DFT results

## EtOH adsorbed on GaAs(100)-(2×2), ending in As dimers with one H each, coverage 0.78 × 10¹⁴ cm⁻², molecular state
RPBE-D3//r2SCAN+rVV10 results
remark: not checked against measurements
adsorption energy, negative when adsorption is favourable: -0.40 eV

## transformation of H2O plus TiF3(NH2) into NH3 plus TiF3(OH) under aqueous conditions, 1 M undissociated species in pure water, implicit solvent only
LC-ωPBE-D3(BJ)/SMD//B3LYP-D4 results
remark: checked against only a few measurements
Gibbs free energy change for the reaction at 25 °C: -54.0 kJ/mol